Compound	Symmetry	Theory	Volume [Å³ per atom]
LiAsTe2	C2/m	r²SCAN+rVV10	28.0
CuZn2Au3Si2Te8	P2	HSE06	39.6
Zr2Se5S	Pm	r²SCAN+rVV10	23.4
AlB4P4N	R3m	r²SCAN	11.6